Simulation summary

Crystal	Symmetry	System	Functional	Remark	Result	measured
orthorhombic ordered PtGe0.5Si0.5	Pmn21	-	DFT-LDA	-	computed energy band gap 0.00 eV	-
BiSbSe2Te	-	sheet, two layers, turned 180°, Se over Se	PBEsol+D3	-	valence band maximum below the vacuum level 5.47 eV	-
orthorhombic Sb2SSeI2	Pmn21	-	DFT-LDA	doubtful: it includes the strain energy of another functional's geometry	ΔH_f -0.53 eV per atom	-
tetragonal Li2InAs	P4/mmm	-	DFT (PBEsol)	-	volume per atom 17.3 Å^3/atom	-
Li2NbBiO6	R32	2 + 2 superlattice	DFT (PBE)	-	crystal density 5.904 g/cm³; average nearest-neighbor distance ⟨d_NN⟩ 1.976 Å; lattice parameter along the a axis 5.302 Å; c-axis length 28.54 Å; average distance from Nb to its 6 nearest neighbors 2.001 Å; average distance from Bi to its 6 nearest neighbors 2.127 Å	-
tetragonal ordered HfGe0.5Si0.5O4	I-4	-	PBE0@PBE	-	computed energy band gap 7.32 eV	-
ZnSnO2	P4mm	1 + 1 superlattice	hybrid DFT (HSE06)	-	computed energy band gap 2.26 eV	-
tungsten disulfide	-	atomically thin sheet, two layers, turned 180°, S over W	PBE+D3(BJ)	-	adhesion energy between the two layers 0.529 J m⁻²	-
WSSe	-	atomically thin sheet, two layers, turned 180°, S over a hollow	DFT-LDA	-	computed energy band gap 1.05 eV	-
rhombohedral Cs2CdPbBr3Cl3	R3m	1 + 1 superlattice	DFT (PBE)	-	computed energy band gap 2.16 eV	-
IrPt2Cu3	P3m1	-	DFT (PBE)	-	lattice parameter along the a axis 2.709 Å; c-axis length 13.15 Å; crystal density 15.36 g/cm³; average nearest-neighbor distance ⟨d_NN⟩ 2.637 Å; average distance from Pt to its 12 nearest neighbors 2.724 Å	-
NaCl-type gadolinium nitride	-	-	PW91	-	total magnetic moment per atom 3.50 μB/atom	saturation moment per atom 3.3 μB (0 K)
trigonal InAlNSb	P3m1	-	MACE-MPA-0 (machine-learned potential)	-	C44 24.57 GPa; Poisson's ratio (Voigt–Reuss–Hill average) 0.345; polycrystalline P-wave velocity 4.122 km/s; isotropic aggregate V_S 2.006 km/s; Debye temperature from elastic constants 238.5 K	-
In2NAs	P-4m2	-	r²SCAN+D4	doubtful: it includes the strain energy of another functional's geometry	ΔH_f -0.06 eV per atom	-
rhombohedral Ca3La3Pb2	R-3m	1 + 1 superlattice	DFT (PBEsol)	-	DOS near E_F (about ±0.4 eV) 0.862 states/eV per atom; G_VRH 24.54 GPa; E_Hill 59.97 GPa; Poisson's ratio (Voigt–Reuss–Hill average) 0.222; polycrystalline P-wave velocity 3.302 km/s; isotropic aggregate V_S 1.974 km/s	-
tetragonal BaSrTiSnO6	P4mm	1 + 1 superlattice	PBEsol+U	doubtful	effective mass of electrons 0.43 m_0	-
hexagonal FeCo2	P-6m2	-	DFT (PBE)	-	ΔH_f 0.07 eV per atom	-
ZrSeTe	-	atomically thin sheet, two layers, turned 180°, Se over Zr	PBE+D3(BJ)	-	lattice parameter along the a axis 3.816 Å; average nearest-neighbor distance ⟨d_NN⟩ 2.753 Å; thickness d from the bottommost to the topmost atom 9.880 Å; center-to-center interlayer distance 6.460 Å	-
trigonal ordered MnNiSe0.5S0.5Te	P3m1	2 + 2 superlattice	DFT (PBE)	doubtful	DOS near E_F (about ±0.4 eV) 0.537 states/eV per atom; spin polarization near the Fermi level 23.02 %; max. atomic spin moment m_s 3.747 μ_B	-
Ta2SiS2	-	sheet, two layers, parallel, S over S	DFT-LDA	-	workfunction 5.36 eV	-
tetragonal ordered Mg0.25Zn0.25Cd0.5O	P-4m2	2 + 2 superlattice	DFT (PBE)	doubtful: it includes the strain energy of another functional's geometry	ΔH_f -1.48 eV per atom	-
anatase titanium dioxide	I41/amd	-	DFT (PBEsol)	-	computed energy band gap 2.08 eV	band gap 3.15 eV (anatase)
tetragonal Ga3As2Sb	I-4m2	-	MACE-MPA-0 (machine-learned potential)	-	volume per atom 25.7 Å^3/atom	-
PtSSe	-	atomically thin sheet, two layers, parallel, Se over Pt	PBE+D3(BJ)	-	computed energy band gap 0.79 eV	-